DFT results

[HSE06 hybrid DFT] strontium zinc gallium silicide SrZn₂GaSi (No. 107), +0.8% uniaxial deformation along [100]: electronic density of states near the Fermi level (within about 0.2 eV) = 0.204 states/eV per atom, E_strain = 0.469 meV atom⁻¹, uniaxial stress σ (positive in tension) = 0.920 GPa